{"formula": "LiLaO2", "sg": "P21/c", "xc": "r2SCAN shifted to the HSE06 gap", "n(589 nm, E ⊥ ab)": 2.00, "refractive index along the a axis at 589 nm": 2.01, "b-axis refractive index at 589 nm": 2.02}
{"formula": "Rb2SSe3Y2", "sg": "P3m1, trigonal", "xc": "r2SCAN+rVV10 shifted to the HSE06 gap", "real part of the refractive index at 589 nm with the electric field perpendicular to c": 2.38, "c-axis refractive index at 589 nm": 2.27}
{"formula": "CuLaSe3Sn", "sg": "P21/m, monoclinic", "xc": "r2SCAN+rVV10 shifted to the HSE06 gap", "principal refractive index at 589 nm (axis close to the bc-plane normal)": 3.61, "b-axis refractive index at 589 nm": 3.65, "RI at 589 nm (9° from the c axis)": 3.75}
{"formula": "CsAgBiBr6", "sg": "C2", "xc": "r2SCAN+rVV10 shifted to the HSE06 gap", "refractive index at 589 nm for light polarized at 34° to a": 1.89, "RI at 589 nm (38° from the c axis)": 2.57, "b-axis refractive index at 589 nm": 2.94}
{"formula": "GeO8P2Pb", "sg": "C2/m, monoclinic", "xc": "r2SCAN shifted to the HSE06 gap", "refractive index at 589 nm for light polarized at 16° to a": 1.78, "b-axis refractive index at 589 nm": 1.78, "RI at 589 nm (11° from the c axis)": 1.83}
{"formula": "maricite NaNiO4P", "xc": "r2SCAN+U shifted to the HSE06 gap", "refractive index along the a axis at 589 nm": 1.71, "b-axis refractive index at 589 nm": 1.73, "c-axis refractive index at 589 nm": 1.72}
{"formula": "ThV2O7·2H2O", "sg": "P-1, triclinic", "xc": "r2SCAN shifted to the HSE06 gap", "RI at 589 nm (37° from the c axis)": 1.92, "principal refractive index at 589 nm (51° from b)": 1.96, "refractive index at 589 nm for light polarized at 15° to a": 2.03}
{"formula": "BiCo4O8", "sg": "C2/m, monoclinic", "xc": "r2SCAN+U shifted to the HSE06 gap", "RI at 589 nm (20° from the c axis)": 2.76, "b-axis refractive index at 589 nm": 2.78, "refractive index at 589 nm for light polarized at 11° to a": 3.09}